Simulation summary

Y6UO12 in R-3, N substituting for O (4-fold site), 1 in 24 / PBEsol / net spin magnetisation per cell: 1 Bohr magnetons / maximum local spin moment: 0.614 Bohr magnetons
Ca₂MgPd₃As₄ in P4̄m2, #115 / optB86b-vdW / DOS within ~0.4 eV of EF: 0.362 states/eV per atom
HfCuSi₂, slab model of the (100) surface, thickness ≈ 7 Å, Ag substituted for the outermost Cu / LDA / electron work function: 4.49 eV
Ti6Bi2N in P-3m1, neutral Bi interstitial, 27-atom cell / HSE06 / DOS within ~0.4 eV of EF: 0.556 states/eV per atom
Sr₂PdAu₅Ga₂ in P4mm, #99 / PBEsol / volume per atom: 21.3 A^3/atom
Mn₂FeSn in F4̄3m, #216, (110) slab, 4.2 Å slab / HISS / DOS within ~0.2 eV of EF: 0.325 states/eV per atom / spin polarization near the Fermi level: -18.67 % / maximum local spin moment: 4.443 Bohr magnetons
SrAuAl in Pnma, #62 / r²SCAN / a: 7.636 Å / b: 4.703 Å / c: 7.876 Å / mass per unit volume: 7.316 g/cc / mean nearest-neighbour distance: 2.840 Å / average distance from Sr to its 16 nearest neighbors: 3.497 Å
CuZn₂AlTe₄ in I4̄2m, #121, Sn-for-Al substitution (SnAl), 1-in-5 replacement / r²SCAN / substitutional energy: 1.71 eV
ordered Sn₀.₁₂₅Ge₀.₂₅Si₀.₆₂₅ in P4̄2m, #111 / PBEsol / formation energy: 0.07 eV/atom
CsF₂ in I4/mmm, #139, (001) slab, 17.8 Å slab / r²SCAN / calculated E_gap: 0.00 eV
Ti₆CoGa₂ in P6̄2m, #189, Mn-for-Ti substitution (MnTi) (14-fold site), 8.33% Mn substitution / PBEsol+DMFT / largest persistent d-electron local moment in the paramagnet: 2.750 Bohr magnetons / largest instantaneous d-shell magnetic moment: 3.189 Bohr magnetons
Sc5Zn4Al in P4/mmm / PET-OMat-S (machine-learned potential) / volume per atom: 19.0 A^3/atom